Calculated properties

When Mg₄K₂Cs₂SbAs₃ [I4mm, tetragonal] is calculated with PBEsol (remark: doubtful), the average high-frequency dielectric constant is 7.387 and the isotropically averaged refractive index n(λ → ∞) is 2.718. We ran PBEsol on AuNaF₂ [R3̄m, rhombohedral] and found that its average high-frequency dielectric constant is 4.284 and its isotropically averaged refractive index n(λ → ∞) is 2.070. When Ga₃InS₄Te₂ [Cm, monoclinic] is calculated with PBEsol, the average high-frequency dielectric constant is 6.713 and the isotropically averaged refractive index n(λ → ∞) is 2.591. We ran GAM on Be₄HgS₅ [I4̄m2, tetragonal] (-1% uniaxial strain along [110]) and found that its average high-frequency dielectric constant is 5.670 and its isotropically averaged refractive index n(λ → ∞) is 2.381. We ran PBEsol on Ba2Ag2S2Se [C2/m] (remark: doubtful) and found that its average high-frequency dielectric constant is 7.297 and its isotropically averaged refractive index n(λ → ∞) is 2.701. We ran PBEsol on Al₂S₂Te [I4₁md, tetragonal] and found that its average high-frequency dielectric constant is 5.976, its isotropically averaged refractive index n(λ → ∞) is 2.445 and its double refraction (ne − no) is -0.060. We ran PBEsol on AlKSbH [R3m, rhombohedral] and found that its average high-frequency dielectric constant is 6.990, its isotropically averaged refractive index n(λ → ∞) is 2.644 and its double refraction (ne − no) is -0.686. When BiLuSr₂O₆ [Fm3̄m, cubic] is calculated with r²SCAN, the average high-frequency dielectric constant is 4.247, the isotropically averaged refractive index n(λ → ∞) is 2.061 and the double refraction (ne − no) is 0.000. When BaRbSb [F4̄3m, cubic] is calculated with PBEsol (remark: doubtful), the average high-frequency dielectric constant is 6.270 and the isotropically averaged refractive index n(λ → ∞) is 2.504. We ran r²SCAN on Cd2MgHg2ZnS6 [Cm] (-2% biaxial strain in the (001) plane) (remark: doubtful) and found that its average high-frequency dielectric constant is 5.929 and its isotropically averaged refractive index n(λ → ∞) is 2.435. When NaHSe [Cc, monoclinic] is calculated with r²SCAN, the average high-frequency dielectric constant is 2.709 and the isotropically averaged refractive index n(λ → ∞) is 1.646. When NaKO [P4/nmm, tetragonal] is calculated with r²SCAN, the average high-frequency dielectric constant is 2.906, the isotropically averaged refractive index n(λ → ∞) is 1.705 and the double refraction (ne − no) is 0.029. When Ca₆SeTe₃S₂ [C2, monoclinic] is calculated with PBEsol, the average high-frequency dielectric constant is 6.243 and the isotropically averaged refractive index n(λ → ∞) is 2.498. We ran PBEsol on MgSr₅SeS₅ [Cm, monoclinic] and found that its average high-frequency dielectric constant is 5.137 and its isotropically averaged refractive index n(λ → ∞) is 2.267. We ran PBEsol on Au₂Rb₂Cs₂AsP [Pm, monoclinic] (remark: doubtful) and found that its average high-frequency dielectric constant is 7.219 and its isotropically averaged refractive index n(λ → ∞) is 2.687. We ran r2SCAN+D3(BJ) on Sr₄NBiO [I4mm, tetragonal] (remark: doubtful) and found that its average high-frequency dielectric constant is 7.962 and its isotropically averaged refractive index n(λ → ∞) is 2.822. We ran PBEsol on CuScO₂ [P4̄2₁m, tetragonal] (remark: doubtful) and found that its average high-frequency dielectric constant is 7.332 and its isotropically averaged refractive index n(λ → ∞) is 2.708. We ran PBEsol on ZnFr₄AsP [R3m, rhombohedral] (remark: doubtful) and found that its average high-frequency dielectric constant is 6.153 and its isotropically averaged refractive index n(λ → ∞) is 2.481. We ran HLE16 on corundum-type In₂O₃ and found that its average high-frequency dielectric constant is 3.937 and its isotropically averaged refractive index n(λ → ∞) is 1.984. Experiment gives In2O3 (Ia-3) an electronic permittivity of 4.08 (single crystal) and a refractive index of 2.1. When 27R-SiC (+1% uniaxial strain along [0001]) is calculated with r2SCAN+D3(BJ), the average high-frequency dielectric constant is 6.643, the isotropically averaged refractive index n(λ → ∞) is 2.577 and the double refraction (ne − no) is 0.061. Measurements on unstrained SiC (phase not stated) find an electronic permittivity of 6.7 (table mostly at 300 K). Measurements on unstrained SiC (wurtzite, P63mc) find a refractive index of 2.648 (at 589.5 nm). Measurements on unstrained SiC (α (4H or 6H)) find a size of the birefringence of 0.043 (single crystal, at 589 nm). When BeSiSb₂ [I4̄2d, tetragonal] is calculated with PBEsol (remark: doubtful), the average high-frequency dielectric constant is 13.88 and the isotropically averaged refractive index n(λ → ∞) is 3.726. When lithium niobate-type ZnGeO₃ (+5.4% shear strain between [1-100] and [11-20]) is calculated with N12, the average high-frequency dielectric constant is 4.444 and the isotropically averaged refractive index n(λ → ∞) is 2.108. We ran PBEsol on Bi₂Zn₃Ca₃SbH₃ [R3, rhombohedral] (remark: doubtful) and found that its average high-frequency dielectric constant is 14.36 and its isotropically averaged refractive index n(λ → ∞) is 3.790. When Zn₄SSe₂Te [Pmm2, orthorhombic] is calculated with PBEsol (remark: doubtful), the average high-frequency dielectric constant is 7.630 and the isotropically averaged refractive index n(λ → ∞) is 2.762. We ran PBEsol on InAgC₄P₂N₂ [Cmm2, orthorhombic] and found that its average high-frequency dielectric constant is 2.756 and its isotropically averaged refractive index n(λ → ∞) is 1.660. When KVCl6 [F-43m] is calculated with PBEsol (remark: doubtful), the average high-frequency dielectric constant is 4.968 and the isotropically averaged refractive index n(λ → ∞) is 2.229. We ran r²SCAN on RbK₃Ge₂As₄ [Cm, monoclinic] (remark: doubtful) and found that its average high-frequency dielectric constant is 6.034 and its isotropically averaged refractive index n(λ → ∞) is 2.456. We ran r2SCAN+D3(BJ)-ATM on SrS₃ [Pc, monoclinic] and found that its average high-frequency dielectric constant is 4.886 and its isotropically averaged refractive index n(λ → ∞) is 2.211. When CaO [F4̄3m, cubic] is calculated with LDA, the average high-frequency dielectric constant is 3.364, the isotropically averaged refractive index n(λ → ∞) is 1.834 and the double refraction (ne − no) is 0.000. Experiment gives CaO (NaCl type, Fm-3m) an electronic permittivity of 3.28. Experiment gives CaO (cubic, Fm-3m) a refractive index of 1.837 (293 K). We ran r2SCAN+D3(BJ)-ATM on orthorhombic ZnSiN2 [Pna21] and found that its average high-frequency dielectric constant is 4.793 and its isotropically averaged refractive index n(λ → ∞) is 2.189. Experimentally, ZnSiN2 (Pna21) has a refractive index of 2.18 (film, at 676.4 nm, in the basal plane, TM guided mode, assumed to be n_y). When WYN₃ [R3c, rhombohedral] (at 2.5 GPa) is calculated with LDA, the average high-frequency dielectric constant is 12.79 and the isotropically averaged refractive index n(λ → ∞) is 3.576. When LiCu3TiTe4 [P-43m] (+4.5% biaxial strain in the (111) plane) is calculated with HLE16, the average high-frequency dielectric constant is 6.732 and the isotropically averaged refractive index n(λ → ∞) is 2.595.